Simulation summary

Crystal	Space group	Case	Functional	Remark	Result
AlMeCl2 adsorbed on Si(111), with one H on each top Si atom	-	undissociated, 0.87 molecules/nm²	r²SCAN+rVV10	-	Bader net charge on the adsorbed molecule or its fragments 0.00 e; vacuum energy level shift on adsorption 0.54 eV
supported Re_3 cluster on hydroxylated α-Al₂O₃(0001) at a bridging-OH density of 15.3 nm⁻²	-	most favorable stacked or standing-up configuration	r²SCAN+rVV10	-	shortest Re-Re bond length in the cluster 2.16 angstrom; d_min to surface O 2.09 angstrom; net Bader charge of the cluster -0.01 e; net spin magnetisation of the cluster by Hirshfeld partitioning 1.1 μ_B; binding energy of the cluster to the surface, relative to the free cluster in the same frozen geometry (positive if bound) 2.81 eV
wurtzite-type ZnS with magnesium substituted on 50% of the cation sites	-	zero pressure, single Zn₂₄Mg₂₄S₄₈ SQS realization, uniform (no nucleation or domain walls) switching through the layered hexagonal structure	DFT-LDA	not checked against measurements	barrier height for polarization switching 188.7 meV per formula unit; energy difference between the reversed and initial states at fixed dopant positions 0.1 meV per formula unit
O vacancy near the interface between amorphous Al₂O₃ and monolayer MoS₂, Al₂O₃ on top	-	at a depth of 3.8 Å in amorphous Al₂O₃ from interface 2, 3-fold coordinated by Al	r²SCAN+rVV10	one site in one model; a nearby site is lower; a lower state of another sort isn't counted; not converged with the cell's size; a lower structure may be missing; the same calculation in HSE06 missed its lab check	trap level E_t(+2/+1) measured from E_V of the MoS₂ monolayer 1.65 eV
h-BN	P6₃/mmc	pair made of a B-on-N antisite defect and substitutional Al on the B site (B_N–Al_B), at the measured lattice, charge +1, spin 1/2, about Cs symmetry, nucleus: N with 3 B at 1.51 Å and 1 Al at 1.99 Å, 3.87 Å from the atom with the most spin	r²SCAN on HSE06 geometries	in a test radical the isotropic part was over 25% off the all-electron value	¹⁴N isotropic hyperfine coupling constant 3.32 MHz; ¹⁴N anisotropic hyperfine constant b (A∥ = a + 2b) 0.72 MHz
AlNi	Pm3̄m	kink in the [11̄1]-directed step bounding the (110) terrace, bulk-terminated, derived from the (6 5 2̄) and (10 7 2̄) vicinals with kink separations of 8.3 and 11.6 Å and terrace widths of 7.7 and 8.5 Å respectively, mean of four kink variants	DFT (PBEsol)	the same calculation in r2SCAN+rVV10 missed its lab check; not converged with the slab's thickness or the k-mesh; negative in at least one functional, perhaps from numerical error or the kinks' interaction	kink energy 296 meV
siloxane-terminated α-quartz SiO₂(0001), bare	-	etch step (*O)2SiF2 + HF(g) + NH3(g) → (*O)SiF3 + *OH + NH3(g) (HF breaking the Si-O back bond, with NH3 as the proton's relay; once the site has reacted with 2 HF), supercell cross-section 1.44 nm²	HSE06-D3(BJ)//r²SCAN+rVV10	r2SCAN+rVV10 missed its lab check on barriers; a barrierless path may exist; a higher saddle may lie on the way; the saddle covers only a later part of the step; the saddle covers only part of the step	reverse barrier from the adsorbed products 0.09 eV
InGaZnO₄ (amorphous, initially bare) after 2-for-1 substitution of Cl for O at 7.7 O sites per square nanometer	-	reaction O(surface) + 2 HCl(g) → 2 Cl(surface) + H2O(g), 1.16 nm^2 surface supercell	r²SCAN+rVV10	not checked against measurements; a rebuilt layer, which a real surface needn't reach; one patch of a glass that a learned potential made	average ΔE of reaction over the coverage range from 6.0 per nm² to the present coverage -0.93 eV
outward migration of sulfur at the Rh(211) stepped surface	-	S coverage 1.4 nm⁻², lowest-energy subsurface site (depth ≤ 2.15 Å) → lowest-energy adsorption site	rev-vdW-DF2	not checked against measurements; a host atom moved far off its site; rough, as the saddle is mainly a motion of other atoms; the saddle leads to a state with a displaced host atom	barrier zero-point correction ΔZPE -0.02 eV; kinetic prefactor (300 °C) 7.2e+12 s⁻¹
hexagonal La₂O₃	-	pair made of a La-site vacancy and substitutional Hf on the La site (V_La–Hf_La), charge +1, spin 1/2, about C1 symmetry, nucleus: Hf with 6 O at 2.09 to 2.17 Å, part of the defect, 3.99 Å from the atom with the most spin	r²SCAN on HSE06 geometries	a lower, rearranged state exists	Voronoi spin population of the atom 0.000 electrons
gallium zinc oxide (amorphous, 1 Ga per 1 Zn)	-	O atom (bonded to 1 Ga and 2 Zn; 2.90 Å from the defect) at an O vacancy holding one H (charge +1; as H on metal; the missing O was bonded to 1 Ga and 2 Zn; nearest metals Zn at 1.7 Å, Zn at 2.0 Å, Ga at 2.9 Å, Ga at 3.0 Å and Ga at 3.4 Å)	r2SCAN meta-GGA	not checked against measurements; a learned potential made the glass; without the cell's charged background, about 0.2 eV higher per unit of positive charge; with the core hole its sign may differ	initial-state oxygen 1s core-electron binding energy minus its mean value in the film without defects -0.48 eV; initial-state contribution to the O 1s binding energy shift, referenced to the same atom with no defect present -0.02 eV
amorphous In-Ga oxide (In:Ga = 1:2)	-	H atom (neighbours Ga at 1.61 Å (which has 4 O), Ga at 1.84 Å (4 O); nearest O at 2.28 and 2.45 Å) at an O vacancy holding two H (charge 0; as two H on metals; the missing O was bonded to 3 Ga; nearest metals Ga at 1.9 Å, Ga at 2.3 Å, Ga at 2.7 Å, Ga at 3.0 Å and Ga at 3.3 Å)	LAK on r²SCAN geometries	such values missed their lab check, which had only other elements; a learned potential made the glass; includes a lasting rearrangement of the glass	quadrupolar coupling C_Q(²H) 0.083 MHz; η (EFG) 0.27
silver interstitial near the heterointerface of an amorphous Al₂O₃ film on amorphous InGaZn₄O₇	-	located 0.1 Å inside the amorphous InGaZn₄O₇ layer from interface 1, coordinated by 4 O at charge +3 and by 4 O + 1 Zn at charge +1	r2SCAN meta-GGA	one site in one model; shallow levels aren't counted; includes a wider rearrangement of the stack; the defect moves or rebonds away from this site; its depth differs with its charge	equilibrium charge state for E_F = E_VBM of a-InGaZn₄O₇ 2 e; q at E_F = E_CBM of amorphous InGaZn₄O₇ 1 e
Ta	Im3̄m	Rh interstitial migration	PBEsol on r²SCAN geometries	the same calculation in r2SCAN missed its lab check	highest saddle-point energy relative to the substitutional solute 4.43 eV
clean Al(111)	-	band of the umbrella of CH3 bonded to N (2 modes per cell) at the reacting site after the step SiMe3* → SiMe2* + Me* (earlier: SiMe3(NMe2) dissociates at its bond to NMe2), supercell cross-section 1.1 nm²	DFT (PBEsol)	such values missed their lab check in r2SCAN+rVV10; the product may have lower forms	harmonic freq. (intensity-weighted avg.) 1359 cm-1
fluorinated (1̄11) facet of m-ZrO₂ carrying 18.0 F per square nanometre	-	reaction Zr* + F* + Hhfac(g) → Zr(hfac)* + HF(g) at a top Zr atom (originally bonded to 6 F; already out on the surface, 6.4 Å from its lattice site), rebuilt surface, 1.33 nm² simulation cell	RPBE//r²SCAN+rVV10	not checked against measurements; the surface has many rebuilt forms, and lower ones may exist; the surface is metastable, as it has a lower form	ΔE_rxn for the ligand-uptake step 1.23 eV
Si₂H₆ adsorption on fluorinated rutile-phase TiO₂(110) (5.2 F_t and 5.2 F_br per nm²)	-	coverage 0.87 per nm², reacted: split into SiH2F2 (with F2 from the surface, unbound) and SiH4 (unbound), 1 Si-H and 1 Si-Si bonds opened and 1 Si-H bond formed	rev-vdW-DF2//r²SCAN+rVV10	not checked against measurements; electrons probably enter the slab's conduction band, so it's sensitive to the cell and method; depends on the slab's thickness; the surface is metastable, as it has a lower form; other products may be lower	reaction energy for chemisorption from the gas, with reaction at the surface (negative = exothermic) -2.58 eV
Sn₅Li₂	P4/mbm	crystal structure from r2SCAN	r2SCAN meta-GGA	-	⟨v_F⟩ 12.4 ×10⁵ m/s
bare Si₀.₅Ge₀.₅(100) in the p(2×2) buckled-dimer reconstruction	-	C atom (bonded to 3 H and C) of intact adsorbed EtOH, surface coverage 0.82 nm⁻²	r²SCAN ΔSCF on r²SCAN+rVV10 geometries	one random arrangement of the alloy	C 1s core ionization energy (relative to the vacuum level of the surface with no adsorbate, calibrated using one experimental peak) 290.76 eV
Si₃N₄ on polar Al₀.₂₅Ga₀.₇₅N surfaces	-	Si atom (bonded to 3 N at 1.75 to 1.85 Å and 2 Si at 2.28 to 2.48 Å; 1.3 Å from the defect's centre; 4.7 Å into the amorphous Si3N4 from the interface at the N face (000-1) of Al0.25Ga0.75N) at an N vacancy (charge -1; 5.3 Å into the amorphous Si3N4 from the interface at the N face (000-1) of Al0.25Ga0.75N) in a stack	r²SCAN ΔSCF on HSE06 geometries	atoms' shifts narrowly missed their lab check; one small model of the interface; the frozen core made Si's shifts 12% too large in test molecules	Si 2p core-electron binding energy shift (ΔCEBE), zeroed at the interior average of the amorphous Si₃N₄ film without the defect -1.95 eV
H interstitial in amorphous In-Ga-Sn-Zn-O with atomic ratio In:Ga:Sn:Zn = 2:1:1:2	-	N = 145 atoms, sample 5	r2SCAN meta-GGA	a learned potential made the glass; not checked against measurements; the RPA puts such levels lower in energy	(+1/-1) CTL below the CBM (minimum-energy site for each charge, hydridic H only at -1) -1.21 eV; E_CBM − ε(+1/-1), each charge state in its own ground-state site -0.73 eV
4H-SiC	-	pair made of substitutional vanadium on the Si site and a C-on-Si antisite defect, energetically preferred configuration in each charge state	DD-r²SCAN	not checked against measurements	trace of the relaxation volume tensor for q = -1, E_F at the VBM -3.8 Å3; relaxation volume (charge state -1, electron reservoir at the CBM) -4.2 Å3; change in formation energy per unit tensile biaxial strain in the (001) plane for charge state -1 with the Fermi level at the valence band maximum 94 meV/%; lowest slope of formation energy vs. tensile strain among defect orientations, uniaxial stress along [100], charge -1, Fermi level at the valence band maximum 11 meV/%; maximum strain derivative of the defect formation energy over orientations, uniaxial tension along [100], charge state -1, Fermi level at the VBM 54 meV/%
Al on Zr's site near the interface of amorphous ZrO2 on amorphous Al2O3	-	2.7 Å into the amorphous ZrO2 from interface 1, at a site bonded to 8 O, Fermi level at the VBM of amorphous ZrO2, against fcc Al and hcp Zr	HSE06 hybrid DFT	one site in one model; not converged with the cell's size; a hybrid's energy for a metal is a doubtful reference; not checked against measurements	formation energy of the defect with charge q = -1 5.67 eV
SiH₃CH₃* → SiH₂CH₃* + H* on a CoSi(100) slab (Co/Si-terminated) with a preadsorbed Cp coverage of 1.9 nm⁻²	-	cell cross-section 1.56 nm^2	optB88-vdW//rev-vdW-DF2	the same calculation in rev-vdW-DF2 missed its lab check on clean surfaces' barriers; the clean surface's cell may differ in width	ΔE_a,app (covered − clean), with gas-phase reference states -0.08 eV
product adduct in the gas-phase ligand-exchange reaction of IrCl(CO)₃ with Al(C₂H₅)₃ to give Ir(C₂H₅)(CO)₃ and Al(C₂H₅)₂Cl	-	S = 0	ωB97X-D3(BJ)	-	ΔS with respect to the free reactants at 298 K and 1 bar -196.8 J/(mol K); r(Ir–Al) for the extra bond linking the two reactants 2.58 angstrom; Mayer bond order (MBO) of the additional Ir–Al bond linking the reactants 0.51; net charge of the first reactant fragment from Hirshfeld population analysis 0.17 e
thermal atomic layer deposition of ruthenium on Ru(0001) with (ethylbenzene)(1,3-butadiene)ruthenium (EBBDRu) as the precursor and HCOOH as the co-reactant	-	doses: 10 Pa for 2 s then 100 Pa for 10 s, with 5 s purges, PhEt: ethylbenzene	a mean-field microkinetic model on RPBE//rev-vdW-DF2 (worse than guessing on published processes)	this model missed its lab check; the precursor already loosens a ligand as it lands; the model has no sink for the precursor's carbon, so any that stays limits growth; no growth of Ru, with solid C favoured; that may be false, as this functional puts deposition too far uphill	net Ru GPC at 300 °C 0.026 atoms/nm²
bare InAs(110)	-	reaction CBr4(g) → CBr3* + Br* (dissociative adsorption; CBr3 goes to the In atom and Br to the As atom) at two bonded surface atoms (bare In and bare As), periodic surface cell, 1.57 nm²	RPBE//r²SCAN+rVV10	not checked against measurements	adsorption energy before reaction, E(adsorbed) − E(separated) 0.11 eV; reaction energy at the most stable site found, from separated reactants to product -0.98 eV
amorphous 10:1:1 indium-gallium-zinc oxide	-	H on metal at an O vacancy holding two H (charge 0)	HSE06 on r²SCAN geometries	such values missed their lab check, which had only other elements; a learned potential made the glass; some sites include a lasting rearrangement of the glass	²H C_Q magnitude (mean of 14 sites) 0.058 MHz; smallest absolute ²H quadrupole coupling constant C_Q among 14 sites 0.028 MHz; ²H quadrupole coupling e²qQ/h (C_Q), largest magnitude among 14 sites 0.087 MHz; ²H C_Q magnitude std. dev. (1σ, 14 sites) 0.017 MHz
Pca2₁ HfO₂ with Y on 6.25% and Ta on 6.25% of the cation sites	-	on a (001) polar-phase template at +2% epitaxial strain, in its own energetically favored orientation, one Hf₂₈Y₂Ta₂O₆₄ quasirandom configuration	r²SCAN+rVV10	-	V per cation 34.08 Å3; mean in-plane stress (tensile positive) 6.4 GPa
aqueous cleavage of the Si-C bond of SiF3-CH=CH2 (a cluster model of a low-k film, as made or after a plasma) by water	-	model with 3 extra explicit waters, reacting associatively in pure water	r²SCAN-D4/SMD//B3LYP-D4	this method missed its lab check; the change with temperature is unreliable	log10 of the pseudo-first-order Eyring rate constant per bond in s⁻¹ at 80 °C in pure water -2.3; log10 of the pseudo-first-order Eyring rate constant per bond in s⁻¹ at 160 °C in pure water -1.0
one NO molecule on free-standing monolayer 1H-MoS2 with a vacancy of one Mo and all its six S neighbours	-	dissociated and chemisorbed	RPBE-D3(0) on r²SCAN+rVV10 geometries	one such state, which may not be the lowest	total magnetic moment 1 μ_B
F_O-doped cubic SrTiO₃ (Pm-3m) at 1.23% O-site occupancy (6.2×10^20 cm^-3)	-	periodic neutral impurities, r2SCAN lattice of the undoped host, spin-orbit coupling neglected	r2SCAN meta-GGA	the same calculation in HSE06 missed its lab check; forms that distort the whole host were lower	theoretical band gap change of the undoped host at the same electron concentration in a jellium background 0.052 eV; electron effective mass from the plasma frequency (undoped host in jellium, same n) 0.717 m_0; unscreened Drude plasma energy with the dopants replaced by jellium at the same free-electron density 1.09 eV